r2SCAN with HSE06 band edges gives Va_Zn in ZnSe₂O₅ [Pbcn] (in equilibrium with the phases into which the crystal would decompose) a formation energy at the VBM for charge state +2 of 2.33 eV, a formation energy at the VBM for charge state 0 of 3.73 eV and a formation energy at the VBM for charge state -2 of 5.14 eV.